* Gd2O2Te (gadolinium oxytelluride) in I4/mmm, 155Gd Mössbauer spectroscopy: DFT-r2SCAN δ(Gd) relative to the SmPd3 source 0.52 mm/s, signed quadrupole coupling constant (QCC) of Gd 6.41 mm/s, main component Vzz of the EFG tensor at Gd 14.6 ×10²¹ V/m², Gd-site field-gradient asymmetry parameter 0.00
* BaPt2Ga2 in P21/c: DFT-r2SCAN density of states at the Fermi level with spin-orbit coupling 0.37 per eV per atom
* Sc6SiAs2S3 in C2/m: DFT-r2SCAN interband contribution to ε2 at 3 eV 8.8, interband contribution to ε2 at 5 eV 7.1
* Mg2CdAs2 in P3m1: DFT-r2SCAN shortest Mg–As bond length 2.64 Å, shortest Cd–As bond length 2.67 Å
* Mg2Sn3 in Imma: DFT-r2SCAN unscreened intraband plasma energy 7.91 eV, smallest principal value of unscreened ħω_p 7.44 eV, lowest volume plasmon energy Ep 13.30 eV, plasmonic figure of merit −ε′/ε″ at 633 nm 3.8, αs (opaque sample) 15 %, daylight transmittance of a 10 nm film 39 %
* Fe2N (diiron nitride) in P-1: r2SCAN + spin-orbit coupling magnetocrystalline anisotropy energy per unit volume 0.91 MJ/m³, magnetocrystalline anisotropy energy 0.087 meV per magnetic atom, anisotropy field 1.9 T, magnetic hardness parameter √(K/(μ₀M_s²)) 0.90, theoretical maximum energy product 282 kJ/m³, spin-only saturation magnetization μ₀M_s 1.19 T; vs experimental value: Fe2N (ζ, Pbcn): saturation moment per atom = 0.033 μB (0 K)
* ScAgSn in P63mc: DFT-r2SCAN density of states at the Fermi level with spin-orbit coupling 0.17 per eV per atom
* LaCoGa2 in Cmcm: DFT-r2SCAN elastic shear modulus 28.3 GPa, Young modulus 76.0 GPa, ν 0.34, ρ 7.48 g/cm3, bulk modulus 70.0 GPa, elastic anisotropy (universal index) 3.1
* Ca6(Te2O6)(TeO3)2Br4 in C2/m: DFT-r2SCAN number of electrons in occupied 2p states per O atom 5.1, VBM-referenced center of mass of the occupied O 2p partial DOS -2.29 eV
* GaSnBi2 in P4/mmm: r2SCAN+rVV10 cell volume per atom 28 Å^3/atom
* HfCo4Cu in F-43m: DFT-r2SCAN density of states at the Fermi level with spin-orbit coupling 1.05 per eV per atom, cohesive energy including spin-orbit coupling 4.85 eV per atom
* cubic Laves phase NbBe2: DFT-r2SCAN wavelength at the reflectance minimum 600 nm, reflectance at the dip 50 %
* C12H8O3 in P-1: r2SCAN+rVV10 bulk modulus B 14 GPa
* Ba6Ti5OS15 in C2221: DFT-r2SCAN elastic stiffness C44 36.3 GPa, elastic stiffness C55 22.0 GPa, elastic stiffness C66 20.3 GPa
* LaPdCuIn in R3m: DFT-r2SCAN interband contribution to ε2 at 3 eV 11, interband contribution to ε2 at 5 eV 7.2
* YPd4In3 in P4/mmm: DFT-r2SCAN number of electrons in occupied 4d states per Y atom 1.9, mean energy of the filled yttrium 4d states measured from the Fermi level -3.01 eV, number of electrons in occupied 4d states per Pd atom 9.3, mean energy of the filled palladium 4d states measured from the Fermi level -3.30 eV, number of electrons in occupied 5s states per In atom 1.1, mean energy of the filled indium 5s states measured from the Fermi level -6.38 eV